BaBi3 [Pm-3m] by r²SCAN → net magnetic moment 0.00 μB per atom